DFT results

formula  symmetry  system  method  magnetic moment [μB/atom]
H₂FeO₂  -  2D form, both in-plane lattice constants changed by +0.5%  HSE  0.80
weberite Na₂CuCrF₇  -  -  r²SCAN  0.18
cubic rubidium sodium nickel fluoride Rb₂NaNiF₆  Fm3̄m  -  r²SCAN  0.10
Co3Ge2  P-6m2  -  LDA  0.29